Calculated properties

Formula; Case; Method; Remark; Soft-mode frequency along the c axis [1/cm]; Soft-mode fraction of the ionic dielectric tensor component ε_ion,cc
perovskite SrTiO3:La,Al (1 La_Sr + 1 Al_Ti per 4 f.u.); lowest arrangement found, (001) film clamped to the lattice of SrRuO3, space group P1, pseudocubic axes a ≤ b; r2SCAN+rVV10; "this method missed its lab check; for one orientation of the dopants; the cell is polar, so this may be a frozen ferroelectric's response; r2SCAN+rVV10 missed a lab check of how strain shifts anatase's soft mode; omits the quantum motion that keeps real SrTiO3 non-polar"; 168; 0.14